Calculated properties

[ωB97M-V//r2SCAN+rVV10] OH-terminated amorphous SiO2 (4.1 OH nm⁻²), reaction O-H* + Ru(EtCp)2 → O-Ru(EtCp)* + EtCpH (Ru(EtCp)2 = bis(ethylcyclopentadienyl)ruthenium) at a full inhibitor layer of phenylphosphonic acid (bound by PhPO3H2 + OH* → PC6H6O3* + H2O; 3.4 per nm²), less one molecule per cell,, in-plane cell area 1.45 nm² (remark: not checked against measurements; from a constrained structure, not a true saddle; one patch of a glass that a learned potential made; the slab has a lower form): transition-state energy (relative to the separated reactants) = 1.53 eV, activation barrier (from the adsorbed state) = 2.52 eV
[optB88-vdW//r2SCAN+rVV10] bare (110) face of tungsten, reaction WF6 → WF5* + F* at a full inhibitor layer of acetic acid (bound by AcOH → C2H3O2* + ½ H2; 7.4 per nm²), less one molecule per cell,, in-plane cell area 1.48 nm² (remark: not checked against measurements; from a constrained structure, not a true saddle; the inhibitors move aside, over an unknown barrier): transition-state energy (relative to the separated reactants) = 1.19 eV, shift of the transition-state energy by the inhibitor (inhibited less uninhibited surface, each at its best site) = 2.84 eV
[r2SCAN+rVV10] clean TiN(100), reaction [C6H6O3P]* + Ru(tmm)(CO)3 → [C6H6O3P]Ru(tmm)(CO)2* + CO (Ru(tmm)(CO)3 = tricarbonyl(trimethylenemethane)ruthenium) at a full inhibitor layer of phenylphosphonic acid (bound by PhPO3H2 → PC6H6O3* + ½ H2; 4.5 per nm²), in-plane cell area 1.78 nm² (remark: not checked against measurements; from a constrained structure, not a true saddle): transition-state energy (relative to the separated reactants) = 5.25 eV
[rev-vdW-DF2//r2SCAN+rVV10] bare Cu(111), reaction Ru(EtCp)(dmpd) → C14H19Ru* + H* (by C-H scission; Ru(EtCp)(dmpd) = (2,4-dimethylpentadienyl)(ethylcyclopentadienyl)ruthenium) at a full inhibitor layer of butanethiol (bound by BuSH → C4H9S* + ½ H2; 6.1 per nm²), less one molecule per cell,, 1.48 nm² cell (remark: not checked against measurements; an unconfirmed saddle): transition-state energy (relative to the separated reactants) = 2.85 eV, activation barrier (from the adsorbed state) = 3.39 eV, shift of the transition-state energy by the inhibitor (inhibited less uninhibited surface, each at its best site) = 2.52 eV
[rev-vdW-DF2//r2SCAN+rVV10] bare (0001) face of ruthenium, reaction HfCp(NMe2)3 → C11H22HfN3* + H* (by C-H scission; HfCp(NMe2)3 = (cyclopentadienyl)tris(dimethylamido)hafnium) at a full inhibitor layer of 1-octanethiol (bound by OctSH → C8H17S* + ½ H2; 5.7 per nm²), in-plane cell area 1.57 nm² (remark: not checked against measurements; from a constrained structure, not a true saddle; the inhibitors move aside, over an unknown barrier): transition-state energy (relative to the separated reactants) = 7.87 eV, activation barrier (from the adsorbed state) = 8.31 eV, shift of the transition-state energy by the inhibitor (inhibited less uninhibited surface, each at its best site) = 10.20 eV
[RPBE//r2SCAN+rVV10] bare (001) surface of tetragonal β-Mo2N-type W2N, reaction Ru(tmm)(CO)3 → Ru(tmm)(CO)2* + CO* (Ru(tmm)(CO)3 = tricarbonyl(trimethylenemethane)ruthenium), in-plane cell area 1.46 nm² (remark: r2SCAN+rVV10 missed its lab check on barriers; an unconfirmed saddle; its electronic state is in doubt; the saddle may be that of another motion; the slab has a lower form): transition-state energy (relative to the separated reactants) = -0.65 eV
[rev-vdW-DF2//r2SCAN+rVV10] hydroxylated monoclinic HfO2(-111) slab with a terminal OH density of 2.3 nm⁻² and a bridging OH density of 2.3 nm⁻², reaction O-[C3H9Si]* + MoO2Cl2 → O-MoOCl2(O[C3H9Si])* at a full inhibitor layer of (dimethylamino)trimethylsilane (bound by SiMe3(NMe2) + H* → SiC3H9* + C2H7N; 3.1 per nm²), less one molecule per cell,, in-plane cell area 1.31 nm² (remark: not checked against measurements; a higher saddle may lie on the way; the reference layer relaxed to a lower form): transition-state energy (relative to the separated reactants) = -0.88 eV, activation barrier (from the adsorbed state) = 0.69 eV
[rev-vdW-DF2//r2SCAN+rVV10] a-MoO3 with 4.1 OH/nm² (Mo native oxide model), reaction [C6H6N]* + Ru(EtCp)2 → EtCp* + [C6H6N]Ru(EtCp) (Ru(EtCp)2 = bis(ethylcyclopentadienyl)ruthenium) at a full inhibitor layer of aniline (bound by aniline + OH* → C6H6N* + H2O; 2.7 per nm²), in-plane cell area 1.46 nm² (remark: not checked against measurements; a structure isn't fully relaxed; from a constrained structure, not a true saddle; one patch of a glass that a learned potential made): transition-state energy (relative to the separated reactants) = 1.48 eV, activation barrier (from the adsorbed state) = 2.30 eV
[RPBE//r2SCAN+rVV10] bare (110) face of molybdenum, reaction HfCp2Me2 → C12H15Hf* + H* (by C-H scission; HfCp2Me2 = bis(cyclopentadienyl)dimethylhafnium), in-plane cell area 1.12 nm² (remark: r2SCAN+rVV10 missed its lab check on barriers; a lower path may exist; other bonds change too; the saddle may be that of another motion): transition-state energy (relative to the separated reactants) = 0.81 eV